DFT results

Crystal & Space group & System & Functional & Result \\
\hline
Sc$_{4}$GeTe$_{3}$ & Cmmm, orthorhombic & point defect In$_{Ge}$, substituted fraction x = 1/4 & LDA & N(E) within ~0.4 eV of E$_{F}$ 0.511 states/eV per atom \\
Sr$_{3}$Ta$_{2}$TiO$_{9}$ & P$\bar{3}$m1, trigonal & neutral point defect V$_{O}$ (next to 1 Ta and 1 Ti), supercell size: 30 atoms & TM & N(E) within ~0.4 eV of E$_{F}$ 0.306 states/eV per atom \\
YRu$_{4}$P$_{2}$ & P4$_{2}$/mnm, tetragonal & point defect Os$_{Ru}$, substituted fraction x = 1/16 & HSE12 & N(E) within ~0.4 eV of E$_{F}$ 0.444 states/eV per atom \\
Sc$_{5}$Si$_{3}$ & P6$_{3}$/mcm, hexagonal & point defect Bi$_{Si}$, substituted fraction x = 1/12 & r2SCAN & N(E) within ~0.4 eV of E$_{F}$ 0.618 states/eV per atom \\
Co$_{2}$NiCu & P3m1, trigonal & neutral point defect V$_{Co}$ (next to 9 Co and 3 Ni), supercell size: 36 atoms & PBEsol & N(E) within ~0.4 eV of E$_{F}$ 0.932 states/eV per atom; DOS spin polarization near E$_{F}$ -52.81 %; total spin magnetic moment of the cell 31.87 Bohr magnetons; largest on-site spin moment 1.712 Bohr magnetons \\
NbSn$_{2}$ & Fddd, orthorhombic & - & PBEsol & N(E) within ~0.4 eV of E$_{F}$ 0.528 states/eV per atom; Voigt–Reuss–Hill shear modulus 52.15 GPa; modulus of elasticity (Hill average) 134.9 GPa; ν$_{H}$ 0.293; longitudinal sound velocity v$_{l}$ (polycrystalline) 4.621 km s⁻¹; polycrystalline shear wave velocity 2.500 km s⁻¹ \\
CaAg2Zn2 & I4/mmm & - & PBEsol & N(E) within ~0.4 eV of E$_{F}$ 0.432 states/eV per atom \\
Sr$_{2}$CaPt$_{7}$Al$_{2}$ & C2/m, monoclinic & point defect Ge$_{Al}$, substituted fraction x = 1/6 & HSE06 & N(E) within ~0.4 eV of E$_{F}$ 0.281 states/eV per atom \\
Zr2PdSb3 & P-4m2 & Ti substituting for Zr, 25% Ti & TM & N(E) within ~0.4 eV of E$_{F}$ 0.581 states/eV per atom \\
NbVAl$_{6}$ & P4/mmm, tetragonal & - & HISS+SOC & N(E) within ~0.4 eV of E$_{F}$ 0.118 states/eV per atom \\
Ti$_{2}$NiZn$_{5}$ & I4/mmm, tetragonal & neutral point defect Ti$_{Zn}$ (next to 4 Ni and 8 Zn), supercell size: 32 atoms & r2SCAN & N(E) within ~0.4 eV of E$_{F}$ 0.624 states/eV per atom \\
Co$_{7}$P$_{4}$ & P$\bar{6}$m2, hexagonal & - & r2SCAN & N(E) within ~0.4 eV of E$_{F}$ 0.510 states/eV per atom; DOS spin polarization near E$_{F}$ -31.64 %; largest on-site spin moment 1.532 Bohr magnetons \\